{"formula": "interstitial H in amorphous InGaZnO4 of low density (5.24 g/cm³)", "case": "168-atom sample no. 3", "xc": "HSE", "remark": "a learned potential made the glass; not checked against measurements; the RPA puts such levels lower in energy", "charge transition level ε(+1/-1) below the CBM using the lowest-energy site of each charge state (-1 state restricted to the hydride) [eV]": -0.68, "trap depth below EC of the (+1/-1) level, with the energetically preferred site taken for each charge [eV]": -0.22}